According to PBEsol, Ru3Co (Imm2) has a D(E) averaged from about 0.2 eV below to about 0.2 eV above EF of 1.032 states/eV per atom, a Fermi velocity averaged over the Fermi surface of 3.971 10⁵ m/s, a spin polarization P close to the Fermi level of 4.74 % and a highest spin magnetic moment among all atomic sites of 0.701 μ_B.

At the PBEsol level, Ti4C3N (#166) (on the lattice of Hf4C3N) shows a D(E) averaged from about 0.2 eV below to about 0.2 eV above EF of 0.241 states/eV per atom.

According to PBEsol, omega-tantalum (#191) has a D(E) averaged from about 0.2 eV below to about 0.2 eV above EF of 1.062 states/eV per atom, a Fermi velocity averaged over the Fermi surface of 4.414 10⁵ m/s, an elastic stiffness constant C11 of 304.0 GPa, an elastic stiffness constant C12 of 169.2 GPa, an elastic stiffness constant C13 of 89.87 GPa and an elastic stiffness constant C33 of 431.1 GPa.

At the PBEsol level, CoRe6Mo (#187) (+3% biaxial strain in the (11-20) plane, other dimensions held) (remark: doubtful: the average over energy may be far from the value at the Fermi level itself, and can even change the other way) shows a D(E) averaged from about 0.2 eV below to about 0.2 eV above EF of 0.925 states/eV per atom.

At the PBEsol level, Ga3Er (#221) (at 15 GPa) shows a D(E) averaged from about 0.2 eV below to about 0.2 eV above EF of 2.178 states/eV per atom, a Fermi velocity averaged over the Fermi surface of 1.218 10⁵ m/s, a spin polarization P close to the Fermi level of -88.68 % and a highest spin magnetic moment among all atomic sites of 2.513 μ_B.

According to PBE, GeVCSn (P3m1) (on the lattice of GeTaCSn) has a D(E) averaged from about 0.2 eV below to about 0.2 eV above EF of 0.718 states/eV per atom, a Fermi velocity averaged over the Fermi surface of 2.780 10⁵ m/s, a spin polarization P close to the Fermi level of 47.82 % and a highest spin magnetic moment among all atomic sites of 1.459 μ_B.

At the AM05 level, GeSnSbCl (Amm2) shows a D(E) averaged from about 0.2 eV below to about 0.2 eV above EF of 0.456 states/eV per atom and a Fermi velocity averaged over the Fermi surface of 6.306 10⁵ m/s.

At the PBE level, germanium carbide (#8) (on the lattice of SiC) (remark: doubtful) shows a D(E) averaged from about 0.2 eV below to about 0.2 eV above EF of 0.166 states/eV per atom.

At the AM05 level, ordered Si0.5Ge0.5 (#194) (remark: doubtful) shows a D(E) averaged from about 0.2 eV below to about 0.2 eV above EF of 0.338 states/eV per atom and a Fermi velocity averaged over the Fermi surface of 11.65 10⁵ m/s.

According to PBE, NbRuO4 (#65) (+2% biaxial strain in the (001) plane) has a D(E) averaged from about 0.2 eV below to about 0.2 eV above EF of 0.551 states/eV per atom, a spin polarization P close to the Fermi level of -40.58 %, a highest spin magnetic moment among all atomic sites of 0.765 μ_B and a mean in-plane stress (negative in compression) of 2.976 GPa.

According to PBE, Pt2Pd2GeSi3 (Pm) (-0.75% uniaxial strain along [010]) has a D(E) averaged from about 0.2 eV below to about 0.2 eV above EF of 0.274 states/eV per atom.

At the PBEsol level, ordered Ge0.75Sn0.25 (#225) (on the lattice of Ni3Sn) shows a D(E) averaged from about 0.2 eV below to about 0.2 eV above EF of 0.414 states/eV per atom and a Fermi velocity averaged over the Fermi surface of 14.93 10⁵ m/s.